Calculated properties

Formula	Case	Theory	Remark	Zinc-67 quadrupolar coupling C_Q [MHz]	EFG asymmetry parameter η
a-GaZnO (Ga:Zn = 2:1)	Zn atom (bonded to 4 O; 2.46 Å from the defect) at interstitial H (charge +1; as a hydroxyl; nearest metals Ga at 2.4 Å, Zn at 2.5 Å, Ga at 2.5 Å, Ga at 2.6 Å and Zn at 3.3 Å)	r²SCAN	such values missed their lab check; a learned potential made the glass	8.4	0.61